Mg2Sc2Cu [I4/mmm]
functional: HSE03
average volume per atom: 21.0 Å³/atom

Mn₂B [#140], lattice fixed to that of Co₂B
functional: MS1
N(E) within ~0.2 eV of EF: 0.993 states/eV per atom

CaIrGaSi [#160]
functional: r2SCAN+rVV10
N(E) within ~0.2 eV of EF: 0.470 states/eV per atom
average Fermi velocity: 6.426 10⁵ m/s

Ca2La4Mn2ON [I4/mmm]
functional: DFT-HSE06
N(E) within ~0.2 eV of EF: 0.644 states/eV per atom
spin polarization near the Fermi level: -4.70 %
highest spin moment of any atom: 5.029 μB